| Formula | Space group | System | Functional | Remark | Result |
|---|---|---|---|---|---|
| Au2 Pd6 Pt1 | C2/m | (100)-oriented surface, slab thickness = 4.2 Å | r2SCAN meta-GGA | - | density of states within about 0.2 eV of the Fermi level 2.066 states/eV per atom |
| F6 Fe1 Y1 | C2/m | - | r2SCAN+rVV10 | - | volume 13.0 Å³/atom |
| Hf2 Ni1 Ta1 | P4/mmm | (110)-oriented surface, slab thickness = 13.2 Å | DFT-LDA | - | density of states within about 0.2 eV of the Fermi level 0.961 states/eV per atom |
| MgScSe2 | R3m | - | HSE06 hybrid DFT | - | density of states within about 0.4 eV of the Fermi level 0.438 states/eV per atom |
| orthorhombic perovskite scandium chromite | - | (001)-oriented surface, slab thickness = 7.5 Å | HSE06 hybrid DFT | not the ground state | largest spin moment on one atom 2.572 μB |
| Ga1 Ru3 | P6₃/mmc | - | HISS | - | computed band gap 0.00 eV |
| RbCrF6 | R-3 | (11-20) surface, 3.8 Å film | GGA-PBEsol | - | net magnetic moment 0.12 μB/atom |
| Sn1 Te3 | P4/mmm | (110)-oriented surface, slab thickness = 18.9 Å | HSE06 hybrid DFT | doubtful: it includes the strain energy of another functional's geometry | surface energy 0.07 J/m2 |